Computed values

r2SCAN predicts that Cl trapped at a vacancy of Al in AuAl2 in Fm-3m (Cl next to 4 Au and 6 Al) has a nearest Cl–Au separation of 2.75 Å, a nearest Cl–Al separation of 3.11 Å and a Cl offset from the closest perfect-lattice Al position (a vacancy) of 0.00 Å.